Computed values

monoclinic calcium gallium oxide CaGa4O7 (C2/c) by r2SCANh, of the electrons alone, at long wavelengths => birefringence 0.040, refractive index 1.740
tetragonal Be2 C3 Si2 (I-4m2) by r2SCAN, of the electrons alone, at long wavelengths => birefringence 0.019, refractive index 2.616